Simulation summary

Compound; Symmetry; Case; Theory; Remark; Result
CrWCN; P3m1; (11-20) surface, 7.0 Å film; SCAN+rVV10; -; work function 4.80 eV
Cd1 Dy1; Pm3̄m; (110)-oriented surface, 7.9 Å film; GGA-PBEsol; -; surface energy 0.81 J/m²
ZrTiS2Se2; P2/m; -; mBEEF; doubtful: it includes the strain energy of another functional's geometry; energy of formation -1.39 eV per atom
Ba1 Ni1 Sb1; P2₁3; (110)-oriented surface, 9.7 Å film; r²SCAN; -; "mean distance to the nearest neighbour 2.646 Å; distance between the film's outermost nuclei 8.924 Å; shortest distance between two atoms 2.377 Å"
LaTlI; P-3m1; sheet, 2 layers; SevenNet-0+D3(BJ) (machine-learned potential); -; cleavage energy 0.25 J/m²
Pd3Ag2Sn; P2/m; (001) surface, 20.8 Å film; GGA-PBEsol; -; surface energy 1.12 J/m²
Al16 Pt7 Ti6; Fm3̄m; Ag_Pt (site 1 of 2), 1 in 7; HSE; -; substitution energy 3.61 eV
Co3Ni4Al7; Pm; neutral Co vacancy (site 2 of 3), 28-atom cell, from the pure elements; MACE-MPA-0 (machine-learned potential); -; defect formation energy 1.07 eV
Hf1 N1 Nb2; P4/nmm; -; r²SCAN; -; volume 15.1 Å³ per atom
Mo3 Si4 Zr2; P2₁/c; -; GGA-PBEsol; without LO-TO splitting; top optical phonon 439 cm⁻¹
As2 B1 Ga1; P3m1; (112̄0)-oriented surface, 14.6 Å film; PBEsol+D3(BJ); doubtful: it includes the strain energy of another functional's geometry; surface energy 0.71 J/m²
Bi3 Sb3 Se2 Te7; P1; Seᵢ×, 30-atom cell, from the pure elements; rVV10; -; defect formation energy 1.00 eV
Al2 Ni5 Pd6 Pt3; C2; -; GGA-PBEsol; -; energy of formation -0.29 eV per atom
Ir1 Ni2 Rh1; I4̄m2; (100)-oriented surface, 7.2 Å film; DFT-LDA; -; density of states within about 0.2 eV of the Fermi level 1.678 states/eV per atom
Ni3In; P63/mmc; Au substituting for Ni, 1 in 18; vdW-DF-C09; doubtful: it includes the strain energy of another functional's geometry; substitution energy 0.19 eV
Ni1 Pd5; P4/mmm; (101)-oriented surface, 7.9 Å film; WC; -; "density of states within about 0.2 eV of the Fermi level 2.024 states/eV per atom; spin polarisation near the Fermi level -38.71 %; largest spin moment on one atom 0.968 μB"